First-principles data

harmonic transition-state theory on optB88-vdW//rev-vdW-DF2 predicts that the reaction AlH3(N(CH3)3)* → AlH3* + N(CH3)3* on Mo(110) precovered with 2.3 acac per nm² (1.75 nm² cell, acac: acetylacetonate) (remark: the same calculation in rev-vdW-DF2 missed its lab check on clean surfaces' barriers; the layer has a lower arrangement that the search missed; only an estimate, as no saddle converged; may be too fast, as any rise to the separated fragments isn't counted) has a log10 of the reaction probability per collision from the gas (300 °C, if the layer doesn't block it) of 0.0.

harmonic transition-state theory on r2SCAN+rVV10//rev-vdW-DF2 predicts that the reaction Ir(EtCp)(chd)* → Ir(cyclo[C(CHCH3)CHCHCHCH])(chd)* + H* on Ir(211) precovered with 1.6 (EtCp) per nm² (1.82 nm² cell, chd: 1,3-cyclohexadiene) (remark: the same calculation in rev-vdW-DF2 missed its lab check on clean surfaces' barriers; may be too fast, as any rise to the separated fragments isn't counted) has a log10 of the reaction probability per collision from the gas (300 °C, if the layer doesn't block it) of 0.0.

harmonic transition-state theory on rev-vdW-DF2 predicts that the reaction CH3OH* → CH3* + OH* on Ru(10-15) precovered with 2.2 tmm per nm² (1.35 nm² cell, tmm: trimethylenemethane) (remark: this method missed its lab check on clean surfaces' barriers; the layer has a lower arrangement that the search missed; counts from the reactant's rearranged layer; the search may have missed a lower arrangement of the layer) has a log10 of the reaction probability per collision from the gas (300 °C, if the layer doesn't block it) of -8.6.

harmonic transition-state theory on rev-vdW-DF2 predicts that the surface reaction RhF₆_ads → RhF₅_ads + F_ads on Rh(111) with 7.9 × 10¹⁴ cm⁻² of preadsorbed CO (supercell area of 1.01 nm²) (remark: this method missed its lab check on clean surfaces' barriers; any barrier to entering the layer is left out; may be too fast, as any rise to the separated fragments isn't counted) has a log10 of the reaction probability per collision from the gas (300 °C, if the layer doesn't block it) of 0.0.